First-principles data

gaseous Si(tBu)Cl3, name: (tert-butyl)trichlorosilane by binary-encounter-Bethe (BEB) theory on G0W0 levels//ωB97X-D3(BJ) (remark: not checked against measurements) → peak position of the electron-impact ionization cross section 70 eV
rutile TiO2 (space group P42/mnm), Tc on Ti's site, charge -1, spin 1, about D2h symmetry, nucleus: Ti with 6 O at 1.86 to 2.05 Å, 2.84 Å from the atom with the most spin, mean of 2 alike by DD-PBE0 on HSE06 geometries (remark: not checked against measurements) → e²qQ/h of ⁴⁷Ti 17.2 MHz
Pd_3 on clean Si(100)-p(2×2) with buckled dimers, before reaction with the surface by rev-vdW-DF2 (remark: the same calculation in r2SCAN+rVV10 missed its lab check; may include a change of the surface itself; an atom lies within the surface; rests on an intact structure that is metastable against reacting with the surface; the flat form isn't level) → relative energy of the upright or heaped isomer with respect to the flat-lying isomer 0.69 eV
AlN(10-10) with full OH coverage of the surface Al sites and full H coverage of the surface N sites (one per site), reaction O-H* + InMe3 → O-InMe2* + CH4 (first ligand exchange), in-plane supercell area 0.93 nm² by r²SCAN+rVV10 → transition-state interatomic distance of the H–C bond made in the reaction 1.56 Å, transition-state interatomic distance of the In–O bond made in the reaction 2.49 Å, TS bond length of the O–H bond that is cleaved 1.11 Å, TS bond length of the In–C bond that is cleaved 2.51 Å, νi(TS), lower bound 566 cm-1
Si–N bond cleavage in the silicon nitride cluster model Si(OH)3-N(SiH3)2 by two HF molecules in aqueous solution, microsolvated by 3 additional H2O, c(preassociated etchant) = 1 mol/L, associative path by ωB97M-V/C-PCM//B3LYP-D4 (remark: this method missed its lab check) → free energy of the product complex with respect to the isolated reactants at 25 °C -19.3 kJ/mol
bare rutile SnO2(110), ordered monolayer of the phosphonic acid C11H25O4P (R-PO(OH)2 → RPO3H* + H*, R = 11-hydroxyundecyl, H* on a surface anion), 3.11 molecules per nm², 2 per cell by optB88-vdW on rev-vdW-DF2 geometries (remark: this kind of calculation missed its lab check; sensitive to the slab's thickness; such changes were mostly too negative; a proton has passed between the heads, so the equation gives their average form) → coating-induced vacuum level shift without band bending -1.37 eV
gaseous BH3(SMe2), name: (dimethyl sulfide)trihydridoboron by G0W0@ωB97X-D3(BJ)//ωB97X-D3(BJ) → negative of the energy of occupied level 7 relative to vacuum, counted from the highest, degenerate levels grouped 15.4 eV, negative of the energy of occupied level 8 relative to vacuum, counted from the highest, degenerate levels grouped 15.7 eV, negative of the energy of occupied level 9 relative to vacuum, counted from the highest, degenerate levels grouped 16.2 eV, negative of the energy of occupied level 10 relative to vacuum, counted from the highest, degenerate levels grouped 17.2 eV
the aqueous cleavage of the Si-Si bond of SiH(SiH3)2-SiH3 (a cluster model of silicon) by water, 6 further explicit waters, in pure water, associative path by ωB97M-V/C-PCM//B3LYP-D4 (remark: this method missed its lab check; in ωB97M-V/SMD it lies below a neighboring minimum, so is no barrier from that side) → first transition-state Gibbs energy referenced to infinitely separated reactants (silicon–oxygen bond formation and 2 hydrogen transfers, 25 °C) 117.8 kJ/mol
α-Al2O3 (space group R-3c), F on O's site, net spin 0 μB at charge +1 and 1 μB at charge 0 by r2SCAN (remark: one charge is never the lowest (negative U); one charge would lose its carrier to a band; such energies were too low in their lab check) → vertical optical ionization energy, electron to the conduction band, initial charge state 0 2.45 eV, vertical photoluminescence energy for hole capture at charge 0 4.70 eV
amorphous In-Ga-Zn oxide (In:Ga:Zn = 2:3:1), O atom (bonded to 2 In and 2 Ga; to 1 In and 2 Ga without the defect; 2.95 Å from the defect) at an O vacancy holding one H (charge -1; as H on metal; the missing O was bonded to 3 In; nearest metals In at 1.8 Å, In at 2.3 Å, In at 2.5 Å, Zn at 2.9 Å and Ga at 3.0 Å) by r2SCAN (remark: such values missed their lab check; a learned potential made the glass; metals trap two of the electrons, and in HSE06 such forms are almost never as stable as charge +1) → ¹⁷O quadrupole coupling C_Q (eQV_zz/h) -3.36 MHz, asymmetry parameter of the nuclear quadrupole interaction 0.70
amorphous phase of In-Ga-Zn-O with 3:2:1 cation stoichiometry, O atom (bonded to 2 In and 1 Ga; 3.16 Å from the defect) at an O vacancy holding two H (charge +2; as one H on metal and a hydroxyl; the missing O was bonded to 2 In and 1 Ga; nearest metals In at 2.0 Å, In at 2.1 Å, Ga at 2.8 Å, Ga at 3.0 Å and Ga at 3.4 Å) by r2SCAN (remark: such values missed their lab check; a learned potential made the glass) → ¹⁷O quadrupole coupling C_Q (eQV_zz/h) 3.65 MHz, asymmetry parameter of the nuclear quadrupole interaction 0.52
tin-doped anatase TiO2 (I41/amd), 1.56% Ti-site substitution, 4.6×10²⁰ cm⁻³, periodic dopants in charge state q = 0, undoped lattice parameters from r2SCAN, w/o SOC by r2SCAN (remark: not checked against measurements) → ratio of free-carrier concentration in the host bands to dopant concentration 0.00